Calculated properties

r2SCAN+rVV10 run on one Sr atom on free-standing pristine monolayer 1T-HfS2 (remark: not checked against measurements; may not be converged; assumes that the spin changes freely) finished: barrier to cross the sheet from its landing position = 6.22 eV